Computed values

At the r2SCAN level, zinc incorporated on the titanium sublattice (Zn_Ti) in anatase (titanium dioxide) (total spin moment of 1 μB in the +1 charge state and 0 μB in the 0 charge state) (remark: the same atoms are lower as another defect; such values missed their lab check) shows an accepting-mode phonon energy ħΩ for charge state +1, along the +1/0 configuration coordinate of 34 meV, a relaxation energy in charge state 0, from the equilibrium geometry of charge state +1 of 1.23 eV, a S (q = 0, from the q = +1 geometry) of 26, an accepting-mode phonon energy ħΩ for charge state 0, along the +1/0 configuration coordinate of 42 meV and a PL FWHM (0 K, electron capture, initial charge +1) of 0.59 eV.